Calculated properties

[r2SCAN+rVV10 shifted to the HSE06 gap] Fr2GeS3 in C2/m: refractive index at 589 nm (along b) = 1.96, refractive index at 589 nm (at 18° from a) = 2.07, refractive index at 589 nm (at 53° from c) = 2.10
[r2SCAN meta-GGA] Y12Ni6Pt in Im-3: plasma frequency = 1.33 eV, rms Fermi velocity = 1.30 ×10⁵ m/s, resistivity times mean free path = 40.7 ×10⁻¹⁶ Ω m², spin polarisation of current = -19 %
[r2SCAN meta-GGA] Ca2Au3In6 in P-62m: states at the Fermi level per eV per atom of its element (Ca 3d) = 0.25, states at the Fermi level per eV per atom of its element (Au 5d) = 0.056, states at the Fermi level per eV per atom of its element (In 5s) = 0.057, states at the Fermi level per eV per atom of its element (In 5p) = 0.35
[r2SCAN meta-GGA] Sr2LaSi4 in Immm: absorption of a small sphere in water (400 to 700 nm) = 15 μm²/μm³, absorption of a small sphere in water (700 to 1350 nm) = 9.0 μm²/μm³